{"compound": "LaPdP", "space_group": "P-6m2", "method": "r2SCAN-L", "electronic density of states near the Fermi level (within about 0.2 eV) [states/eV per atom]": 0.290, "avg. Fermi velocity vF [10⁵ m/s]": 3.119}